First-principles data

We ran r2SCAN+U on Na2AgCu3O6 [C2/m] and found that its density is 5.43 g/cm³, its energy above competing phases is 33 meV/atom and its states at Fermi level is 0.07 per eV per atom.
We ran r2SCAN+U on Na5Mn2GaF12 [P-1] and found that its density is 3.49 g/cm³ and its energy above competing phases is 34 meV/atom.